Calculated properties

Within r2SCAN+rVV10, the Co monomer on a monolayer of Ni strained pseudomorphically to Cu(100) (remark: this method missed its lab check on metal adatoms; the added element's arrangement is assumed) is found to have an adsorption energy from the free atom (negative if bound) of -4.212 eV.
Within RPBE, a single Ru adatom on Ru(0001) with Ti in a quarter of its top layer (remark: the same calculation in r2SCAN+rVV10 missed its lab check on metal adatoms; the added element's arrangement is assumed) is found to have an adsorption energy from the free atom (negative if bound) of -5.202 eV.
Within r2SCAN+rVV10, an isolated W adatom on W(110) with in-surface Sb at a concentration of 1/4 ML (remark: this method missed its lab check on metal adatoms; the adatom is metastable, as it's lower once it enters or rearranges the surface; the adatom is partly embedded, or the surface buckles under it; the added element's arrangement is assumed) is found to have an adsorption energy from the free atom (negative if bound) of -5.692 eV.